First-principles data

[GGA-PBE] LaYNi2C4 [Pmm2], 1 + 1 superlattice: ΔEf = -0.3 eV atom⁻¹
[PBE+D3(BJ)] ScSbSe2Te, two-dimensional crystal: ΔEf = -0.7 eV atom⁻¹